1. CoCuGa3 (#164), (11-20) face: RPBE adsorption energy of H by RPBE -0.20 eV